| Formula | System | Method | Remark | ¹³⁹La Fermi contact hyperfine coupling [MHz] | b(¹³⁹La) (A∥ = a_iso + 2b) [MHz] |
|---|---|---|---|---|---|
| A-lanthana | substitutional Si on the La site paired with an O vacancy, charge +2, spin 1/2, on the O site with 6 La at a mean 2.73 Å, about Cs symmetry, nucleus: La with 6 O at 2.32 to 2.70 Å, 4.14 Å from the atom with the most spin, mean of 2 alike | r2SCAN on HSE06 geometries | the isotropic part lacks core polarization | 123 | 16.0 |